amorphous In-Ga-Zn oxide (In:Ga:Zn = 4:1:1), O atom (bonded to 4 In; to 3 In without the defect; 3.79 Å from the defect) at interstitial H (charge -1; as a hydroxyl; nearest metals Zn at 2.5 Å, In at 2.5 Å, In at 2.7 Å, In at 2.8 Å and In at 3.0 Å) by r²SCAN (remark: not checked against measurements; a learned potential made the glass; metals trap two of the electrons, and in HSE06 such forms are almost never as stable as charge +1; includes a lasting rearrangement of the glass; without the cell's charged background, about 0.2 eV higher per unit of positive charge; with the core hole its sign may differ) → initial-state O 1s core-level binding energy shift relative to the O average in the defect-free film -0.08 eV, O 1s BE shift (initial state only, same atom, defective minus pristine) 0.65 eV